Pt9ZnSn2 in P4/mmm, Pb substituting for Sn, 1 in 8; r²SCAN; ΔE_sub 1.1 eV
Ca3Pt4Si2 in C2/m, Ga substituting for Si, 1 in 6; TM (remark: doubtful: it includes the strain energy of another functional's geometry); ΔE_sub 0.4 eV
In3Ga3B2As8 in Pm, point defect Mg_In (site 1 of 3), 1 out of 6; r²SCAN (remark: doubtful); ΔE_sub -0.3 eV
MgGa2SnN4 (magnesium gallium tin nitride) in I-42m, point defect Pb_Sn, 1 out of 4; HSE (remark: doubtful: it includes the strain energy of another functional's geometry); ΔE_sub 2.1 eV
TiMo2S3Se3 in Cm, point defect Bi_S (next to 1 Mo and 2 Ti), 1 out of 9; rVV10; ΔE_sub 2.2 eV
Ga3Al5As7Sb in Cm, point defect Si_Ga (site 2 of 3), 1 out of 6; r²SCAN (remark: doubtful); ΔE_sub 1.7 eV
Sc-Ru-Zn-Ga compound Sc4Ru2ZnGa in R-3m, point defect Sn_Zn, 1 out of 4; r2SCAN+D3(BJ)-ATM; ΔE_sub -0.3 eV
Ba3ScZr2O9 in P-3m1, Ca substituting for Ba (site 2 of 2), 1 in 6; TM (remark: doubtful: it includes the strain energy of another functional's geometry); ΔE_sub 0.9 eV
Mo3VS4Te4 in Pm, I substituting for Te (site 3 of 4), 1 in 8; r2SCAN+D3(BJ); ΔE_sub 0.7 eV
Pt-Al compound Pt2Al3 in P-3m1, point defect Si_Pt, 1 out of 18; optB88-vdW (remark: doubtful: it includes the strain energy of another functional's geometry); ΔE_sub 3.6 eV
Mg2Ir5B2Ge in P4/mbm, point defect C_B, 1 out of 8; HSE (remark: doubtful: it includes the strain energy of another functional's geometry); ΔE_sub 2.8 eV
VWTaC3 in P3m1, Ti substituting for V, 1 in 4; WC (remark: doubtful: it includes the strain energy of another functional's geometry); ΔE_sub -1.2 eV
Ti3C2N in C2/m, Hf substituting for Ti (site 2 of 2), 1 in 15; HSE (remark: doubtful: it includes the strain energy of another functional's geometry); ΔE_sub 0.4 eV
SrCu2O2 in Fddd, Ga substituting for Cu, 1 in 12; WC; ΔE_sub 0.1 eV
Mg2SeTe in Cm, point defect Cu_Mg (site 4 of 4), 1 out of 16; r²SCAN; ΔE_sub 3.2 eV
Ag-Cu-In compound AgCuIn4 in Fmmm, point defect Pt_Cu, 1 out of 4; vdW-DF (remark: doubtful: it includes the strain energy of another functional's geometry); ΔE_sub -1.3 eV
Sr4SbTe3 in Pm-3m, Bi substituting for Sb, 1 in 4; AM05 (remark: doubtful: it includes the strain energy of another functional's geometry); ΔE_sub 0.2 eV
L12 VRh3, point defect Mo_Rh, 1 out of 24; GGA-PBEsol; ΔE_sub 0.6 eV
L12-ordered CoPt3, point defect Sn_Co, 1 out of 8; MACE-MPA-0 (machine-learned potential); ΔE_sub -0.8 eV
Y2C3N6 in R-3c, In substituting for Y, 1 in 8; r²SCAN; ΔE_sub 5.1 eV
Heusler Co2MnGa, point defect Zn_Mn, 1 out of 8; rVV10 (remark: doubtful: it includes the strain energy of another functional's geometry); ΔE_sub 0.7 eV
Ni-In compound Ni3In in Pm-3m, point defect Ca_Ni, 1 out of 24; r2SCAN+rVV10; ΔE_sub 1.3 eV
indium(III) sulfide (In2S3) in R-3c, point defect Pt_In, 1 out of 12; GGA-PBEsol; ΔE_sub 1.3 eV
La5Rh2Ge (lanthanum rhodium germanide) in Fmmm, point defect Ga_Ge, 1 out of 4; GGA-PBEsol; ΔE_sub 0.7 eV